According to PBEsol on r2SCAN geometries, a recoiling C atom in SiC (space group P63mc) (4H polytype, on one of the polytype's inequivalent sites, bonded to 4 Si, 192-atom cell at 0 K, kicked along [0.59 -1 0.41 -0.04], 34° from pointing at a bonded neighbour, on a line that passes 0.4 Å from the C atom 3.0 Å ahead, one trajectory after a recoil of 29.7 eV) (remark: not checked against measurements) has an energy stored in the relaxed damage of 10.78 eV.
At the r2SCAN+rVV10//rev-vdW-DF2 level, solid V(NMe2)4 (crystal of discrete molecules packed in P-1, 4 f.u. in the primitive cell) (remark: the same calculation in rev-vdW-DF2 missed its lab check on differences between like compounds; melting and decomposition are ignored) shows a log10 of the vapor pressure in Pa (0 °C) of -0.8, a log10 of the vapor pressure in Pa (25 °C) of 0.7, a log10 of the vapor pressure in Pa (50 °C) of 1.9, a log10 of the vapor pressure in Pa (100 °C) of 3.8 and a sublimation temperature at a vapor pressure of 1 Torr of 329 K.
According to ωB97M-V//ωB97X-D3(BJ), gaseous WO2(OH) (name: hydroxodioxotungsten) has a change in the cation's energy on relaxing from the neutral's geometry of -0.54 eV and a change in the anion's energy on relaxing from the neutral's geometry of -0.19 eV.
At the BEEF-vdW on rescaled rev-vdW-DF2 geometries level, Si in place of one Ti atom in the top plane of the Ti(0001) surface (remark: the same calculation in rev-vdW-DF2 missed its lab check on pure metals; magnetic, but relaxed without spin) shows a substitution energy (Si taken from solid Si, Ti returned to solid Ti) of -2.02 eV and a segregation energy (from the like site 4.5 Å deep, negative if this site is favored) of -0.39 eV.
According to RPBE//r2SCAN+rVV10, the reaction SiH4(g) + Cl* → SiH3* + HCl(g) (exchange with a surface group; the two bonds swap partners) at a surface Si atom that is rebonded to a step on Cl-covered Si(001)-2×1 with rebonded SB steps (A = 4.73 nm² per surface cell) (remark: not checked against measurements) has an adsorption energy before reaction (negative if bound) of 0.25 eV, a reaction energy (from the separated reactants to the separated products) of 0.66 eV, a reaction energy (from the separated reactants to the adsorbed products, before desorption) of 1.32 eV and a desorption energy of the gaseous product of -0.66 eV.
According to scalar-relativistic r2SCAN, an isolated pair of neutral P and Y atoms (lowest electronic state found, classical scattering by the repulsive part of the potential, P striking Y at rest, by laboratory energy) (remark: not checked against measurements) has a nuclear stopping cross section (at 135 eV) of 205 eV Å², a nuclear stopping cross section (at 405 eV) of 363 eV Å², a nuclear stopping cross section (at 1348 eV) of 575 eV Å² and a nuclear stopping cross section (at 4045 eV) of 819 eV Å².
According to rev-vdW-DF2, an adsorbed CH3C layer on N-terminated ε-phase TaN(10-11) (in-plane cell area 1.12 nm²) has a work function (0.9 per nm²) of 4.15 eV, a mean Bader charge per adsorbate (0.9 per nm²) of -1.11 e, a work function (3.6 per nm²) of 3.81 eV, a mean Bader charge per adsorbate (3.6 per nm²) of -1.12 e, a work function (5.4 per nm²) of 3.93 eV and a mean Bader charge per adsorbate (5.4 per nm²) of -0.76 e.
At the r2SCAN level, an In atom (bonded to 6 O; 3.55 Å from the defect) at an O vacancy (charge +2; the missing O was bonded to 1 In and 2 Ga; nearest metals Ga at 2.3 Å, In at 2.5 Å, Ga at 2.6 Å, In at 3.1 Å and In at 3.6 Å) in a-In–Ga–Zn–O with cation ratio In:Ga:Zn = 2:1:1 (remark: not checked against measurements; a learned potential made the glass; without the cell's charged background, about 0.2 eV higher per unit of positive charge; with the core hole its sign may differ) shows an initial-state In 1s binding-energy shift (relative to its element's mean in the defect-free film) of -0.17 eV and an initial-state In 1s binding-energy shift (relative to the same atom without the defect) of -0.36 eV.
According to r2SCAN, an O atom (bonded to 2 In and 1 Ga; 2.92 Å from the defect) at an O vacancy holding one H (charge -1; as H on metal; the missing O was bonded to 2 In and 1 Ga; nearest metals Ga at 1.9 Å, In at 2.0 Å, In at 2.2 Å, Zn at 3.3 Å and Zn at 3.4 Å) in reduced-density amorphous InGaZnO4 (ρ = 4.75 g cm⁻³) (remark: such values missed their lab check; a learned potential made the glass; the structure isn't a minimum in HSE06; metals trap two of the electrons, and in HSE06 such forms are almost never as stable as charge +1) has a quadrupole coupling C_Q of ¹⁷O of 4.83 MHz and a field-gradient asymmetry η of 0.85.
According to DD-PBE0 on HSE06 geometries, O-site N (NO) in wurtzite zinc(II) oxide (charge +2, spin 1/2, about Cs symmetry, nucleus: Zn with 4 O at 1.92 to 2.00 Å, 2.68 Å from the atom with the most spin) (remark: this charge is never the stable one; the isotropic part lacks core polarization) has an isotropic ⁶⁷Zn hyperfine coupling a of -5.31 MHz and an axial ⁶⁷Zn hyperfine coupling b (A∥ = a + 2b) of -0.45 MHz.
According to r2SCAN+rVV10, NF3 on bare TiO2 anatase (101) (intact molecule, surface coverage 0.86 nm^-2) (remark: at best metastable, as a reacted form is lower in r2SCAN+rVV10) has a net Bader charge on the adsorbate of 0.01 e and a vacuum level shift on adsorption of -0.19 eV.
At the TASK on r2SCAN+rVV10 geometries level, 2H-WS2 (P63/mmc) with a substitutional N_S density of 7.7×10²⁰ cm⁻³ (2.08% of the S sublattice) (layered crystal in bulk form, neutral dopant superlattice, r2SCAN+rVV10 cell parameters of the undoped host, SOC excluded) (remark: the same calculation in HSE06 missed its lab check) shows a computed change in the band gap on doping (between the host-like band edges) of -0.123 eV.
At the r2SCAN on r2SCAN+rVV10 geometries level, a surface F atom (bonded to 2 Hf; 0.1 Å above the adsorbate-free surface's top heavy atom; one of 2 alike) beside reacted F2 (split into 2 × F (on Hf)) on fluorinated monoclinic HfO2(-111) with a surface F density of 18.3 × 10¹⁴ cm⁻² (0.76 nm⁻² coverage) (remark: the surface is metastable, as it has a lower form; other products may be lower) shows a Bader charge of F (ground state) of -0.73 e, a Bader charge of F (with the core hole, counting its charge) of 0.02 e and a range of the initial-state F 1s shifts over the like atoms (highest less lowest) of 0.22 eV.
According to r2SCAN ΔSCF on HSE06 geometries, an N atom (bonded to 3 Ga at 1.88 Å; 5.6 Å from the defect's centre; 0.8 Å into the Al0.25Ga0.75N from the interface at the N face (000-1) of Al0.25Ga0.75N) at an N vacancy (charge -1; 2.3 Å into the amorphous Si3N4 from the interface at the N face (000-1) of Al0.25Ga0.75N) in a stack of Al0.25Ga0.75N capped with Si3N4 on its polar surfaces (remark: atoms' shifts narrowly missed their lab check; one small model of the interface; includes a wider rearrangement of the stack; a bond of the stack has broken) has a core-level N 1s binding-energy shift (relative to the same atom without the defect) of -0.17 eV.
According to B2GP-PLYP-D3(BJ)//ωB97X-D3(BJ), the gas-phase dissociation SiF3Br → SiF2Br + F (remark: not checked against measurements) has a bond dissociation energy at 0 K of 6.75 eV.
According to r2SCAN with semicore states, an O atom (bonded to 2 In and 1 Ga at 1.92 to 2.13 Å) in amorphous In-Ga-Zn oxide (In:Ga:Zn = 10:1:1) (defect-free, quenched sample 2) (remark: such values missed their lab check; a learned potential made the glass) has a quadrupole coupling C_Q of ¹⁷O of 4.90 MHz.